Calculated properties

## LiYS2 (space group No. 19)
r2SCAN results
cell volume per atom: 20.5 Å^3/atom

## SrPa2O6 (space group P3112)
r2SCAN results
cell volume per atom: 13.6 Å^3/atom

## MgSO4 (space group I-4)
r2SCAN results
magnetization M: 0.00 μ_B/atom

## TlCaI3 (space group No. 74)
HSEsol results
cell volume per atom: 41.5 Å^3/atom